| compound | system | functional | remark | result |
|---|---|---|---|---|
| amorphous HfO2 film surface with an areal OH density of 6.7/nm² | reaction O-H* + GaCl3 → O-GaCl2* + HCl at a full inhibitor layer of (dimethylamino)trimethylsilane (bound by SiMe3(NMe2) + H* → SiC3H9* + C2H7N; 2.5 per nm²), 1.19 nm² periodic slab model | rev-vdW-DF2//r2SCAN+rVV10 | not checked against measurements; from a constrained structure, not a true saddle; one patch of a glass that a learned potential made; the top may be a constrained point on the way into the layer | transition-state energy referenced to the reactants at infinite separation -0.17 eV; transition-state energy difference between the inhibited and uninhibited surfaces (inhibited − uninhibited, each at its best site) 0.74 eV |
| amorphous SiO2 film surface with an areal OH density of 4.1/nm² | reaction O-H* + RuCpEt(CO)2 → O-Ru(C5H5)(CO)2* + C2H6 (RuCpEt(CO)2 = dicarbonyl(cyclopentadienyl)(ethyl)ruthenium) at a full inhibitor layer of acetic acid (bound by AcOH + OH* → C2H3O2* + H2O; 3.4 per nm²), 1.45 nm² surface unit cell, gas-phase pressure of 10 Pa | transition-state theory on HSE06-D3(BJ)//r2SCAN+rVV10 | not checked against measurements; a higher saddle may lie on the way; a spectator ligand has slipped on or left its metal; an unconfirmed saddle; one patch of a glass that a learned potential made; the slab has a lower form; with estimated vibrations | log10 of the first-order rate constant for reaction of the adsorbed species, in s⁻¹, at 250 °C -20.3 |
| bare ruthenium(0001) | reaction Ru(EtCp)2 → C14H17Ru* + H* (by C-H scission; Ru(EtCp)2 = bis(ethylcyclopentadienyl)ruthenium) at a full inhibitor layer of phenol (bound by phenol → C6H5O* + ½ H2; 2.5 per nm²), less one molecule per cell,, 1.57 nm² periodic slab model | r2SCAN+rVV10 | an unconfirmed saddle | reacting C-H distance at the transition state 1.42 Å; reacting H-Ru distance at the transition state 1.70 Å; reacting C-Ru distance at the transition state 2.20 Å |
| bare Cu(111) | (2,4-dimethylpentadienyl)(ethylcyclopentadienyl)ruthenium adsorbed on a full inhibitor layer of 3-hexyne (bound by hexyne → C6H9* + ½ H2; 2.7 per nm²), less one molecule per cell,, 1.48 nm² cell | rev-vdW-DF2//r2SCAN+rVV10 | not checked against measurements | non-dissociative adsorption energy (negative if bound) -0.82 eV |
| bare W(110) | reaction C11H19O2* + H2 → Hthd + H* at a full inhibitor layer of 2,2,6,6-tetramethyl-3,5-heptanedione (enol) (bound by Hthd → C11H19O2* + ½ H2; 1.3 per nm²), 1.48 nm² cell, gas at 10 Pa | transition-state theory on r2SCAN+rVV10 | this method missed its lab check on layers' densities and losses | Arrhenius activation energy for reaction from the adsorbed state (250 °C) 0.48 eV; log₁₀ of the Arrhenius prefactor for the surface reaction starting from the adsorbed state, in s⁻¹, at 250 °C 9.8; log10 of the first-order rate constant for reaction of the adsorbed species, in s⁻¹, at 250 °C 5.2; log10(k_−1/s⁻¹) for the reverse step at 250 °C 10.5; −k_B d ln k_des/d(1/T) of the gaseous product at 250 °C 2.86 eV; log10 of the pre-exponential of the product desorption step in s⁻¹ at 250 °C 20.4 |
| Mo native oxide, modeled as a-MoO3 with 4.1 OH/nm² | reaction [C6H5N]H* + Ru(EtCp)2 → [C6H5N]Ru(EtCp)* + EtCpH (Ru(EtCp)2 = bis(ethylcyclopentadienyl)ruthenium) at a full inhibitor layer of aniline (bound by aniline + OH* → C6H6N* + H2O; 2.7 per nm²), less one molecule per cell,, 1.46 nm² surface unit cell, gas-phase pressure of 10 Pa | transition-state theory on optB88-vdW//r2SCAN+rVV10 | not checked against measurements; one patch of a glass that a learned potential made; with estimated vibrations | log10 of the first-order rate constant for reaction of the adsorbed species, in s⁻¹, at 250 °C -8.0 |
| OH- and H-passivated Si(100)-(2×1) with one of each on every dimer and the OH groups lined up on a single side of the row | bis(cyclopentadienyl)ruthenium adsorbed, 1.18 nm² surface unit cell, gas-phase pressure of 10 Pa | transition-state theory on HSE06-D3(BJ)//r2SCAN+rVV10 | not checked against measurements | log10 of the equilibrium fractional coverage by the intact molecule at 250 °C, ignoring reactions -5.1 |
| pristine (100) surface of TiN | reaction Ru(tmm)(CO)3 → Ru(tmm)(CO)2* + CO* (Ru(tmm)(CO)3 = tricarbonyl(trimethylenemethane)ruthenium) at a full inhibitor layer of pinacolborane (bound by HBpin → HBpin*; 2.2 per nm²), less one molecule per cell,, 1.78 nm² periodic slab model | r2SCAN+rVV10 | not checked against measurements; its electronic state is in doubt; the inhibitors move aside, over an unknown barrier | final-state energy with products adsorbed, relative to reactants at infinite separation -1.60 eV |